Computed values

According to DFT-r2SCAN, the (10$\bar{1}$0) surface plane of C14 Ni$_3$W$_2$Si (d$_{slab}$ = 4.1 Å) has a vacuum work function of 4.53 eV.
At the DFT-r2SCAN level, PtCs$_2$Cl$_3$F$_3$ (#42) (remark: doubtful) shows a hole conductivity effective mass (directional harmonic mean) of 2.917 m_0.